PrPt₃B [P4mm], hole-type charge carriers by HSE06 → highest power factor over relaxation time (300 K) 0.25 ×10¹⁰ W/(m K² s), highest power factor over relaxation time (600 K) 0.65 ×10¹⁰ W/(m K² s), highest power factor over relaxation time (900 K) 1.4 ×10¹⁰ W/(m K² s)
KH [Fm-3m] by r2SCAN → isochoric specific heat at 298 K 0.931 J/(g K)
Sr₂SeS [R-3m] by r²SCAN and r²SCAN+rVV10 → electronic permittivity 4.52, ionic permittivity 5.70, refractive index 2.13, birefringence 0.004, reflectance below the gap 0.130, electronic polarisability 14.8 Å³ per formula unit
CaMnO₂ [Pmmn], at 300 K by r²SCAN+U → median free path (heat carriers) 23 nm, median speed (heat carriers) 3.9 km/s, median lifetime (heat carriers) 5.3 ps
Na3Ag3W2O6F6 [R-3] by r2SCAN → highest phonon frequency 900 cm-1, mean phonon frequency 274 cm-1, Debye temperature of the mean phonon frequency 525 K, widest phonon gap 232 cm-1, zero point energy 50.9 meV/atom, isochoric specific heat at 298 K 0.430 J/(g K)
YCo₂Si₂ [I4/mmm] by r2SCAN → plasma energy 4.1 eV, root mean square Fermi speed 0.47 ×10⁶ m/s, states of both spins at Fermi level 0.42 per eV per atom, electron phonon coupling lambda 0.17, transport electron phonon coupling 0.19, phonon energy below which half of the transport coupling lies 24 meV
DySBr [Pmmn], electrons by r²SCAN+SOC → highest power factor over relaxation time (with a coefficient of at least 100 microvolt per K, 300 K) 21 ×10¹⁰ W/(m K² s)
CuBSeS [I212121] by r2SCAN (remark: signs depend on the cell's orientation) → Pockels coefficient (r41) 1.05 pm/V, Pockels coefficient (r52) 0.66 pm/V, Pockels coefficient (r63) 0.51 pm/V
nickel(II) selenide [R3m] by r2SCAN → nearest neighbours (Ni–Se) 2.38 Å
PbFCl-type strontium chlorofluoride by r2SCAN → strongest infrared line 230 cm-1, strongest infrared line's intensity 252 km/mol, total infrared intensity 601 km/mol, highest polar longitudinal frequency 376 cm-1
Mo₂Te₃Se [P-6m2], at 600 K by r²SCAN+rVV10 → cubic forces at classical thermal displacements percent of harmonic 19, four phonon percent of heat carrying phonons scattering 5, tunnelling percent of conductivity 1
MnPtO₄ [Cmmm] by r²SCAN+U → computed band gap 0.00 eV